DFT results

crystal  symmetry  functional  unit cell dimension a [Å]  c-axis length [Å]  observed
rhombohedral Bi2Te3  R-3m  optB86b-vdW  4.413  31.162  a = 4.383, c = 30.487 Å (tellurobismuthite, hexagonal axes)
Na3As-type Na<sub>3</sub>Sb  -  r²SCAN  5.321  9.465  a = 5.36, c = 9.5 Å (α, hexagonal)